First-principles data

compound & symmetry & case & theory & remark & result \\
\hline
Na$_2$SiO$_2$(OH)$_2$·4H$_2$O & P-1, triclinic & n-type carriers & r²SCAN+SOC & - & thermoelectric power (TEP) at 300 K with doping of 1e+18 per cubic centimetre -410 μV/K; thermoelectric power (TEP) at 300 K with doping of 1e+19 per cubic centimetre -218 μV/K; thermoelectric power (TEP) at 300 K with doping of 1e+20 per cubic centimetre -71 μV/K \\
NaSmTe2 & R-3m & electrons & r²SCAN+SOC & The undoped crystal's own electrons and holes change the coefficient by 10 μV/K or more up to 10¹⁸ per cm³ at 900 K, and the second set's often at heavier doping and lower temperature too. Those values hang on the gap, and on giving electrons and holes the same relaxation time. r2SCAN usually makes a gap too narrow. In the DFT code and without spin-orbit coupling, HSE06 gives these bands a gap of 1.72 eV & thermoelectric power (TEP) at 300 K with doping of 1e+18 per cubic centimetre -515 μV/K; thermoelectric power (TEP) at 300 K with doping of 1e+19 per cubic centimetre -318 μV/K; thermoelectric power (TEP) at 300 K with doping of 1e+20 per cubic centimetre -140 μV/K; thermoelectric power (TEP) at 300 K with doping of 1e+21 per cubic centimetre -38 μV/K \\